Calculated properties

[r²SCAN+rVV10] SrAgBi (P63/mmc): ρ_calc = 7.58 g/cc, ΔE vs. competing phases = -33 meV atom⁻¹, cohesive energy = 3.27 eV per atom, total DOS at the Fermi energy = 0.01 per eV per atom
[r2SCAN meta-GGA] RuNiSc (Imma): ρ_calc = 7.66 g/cc, ΔE vs. competing phases = 0 meV atom⁻¹, cohesive energy = 5.44 eV per atom, total DOS at the Fermi energy = 0.81 per eV per atom
[HSE06 hybrid DFT] AgCu18Sr17P18 (C2): ρ_calc = 4.89 g/cc, ΔE vs. competing phases = 15 meV atom⁻¹
[r2SCAN meta-GGA] SrPd2Al (Pmmn): ρ_calc = 6.16 g/cc, ΔE vs. competing phases = 9 meV atom⁻¹, cohesive energy = 4.18 eV per atom, total DOS at the Fermi energy = 0.32 per eV per atom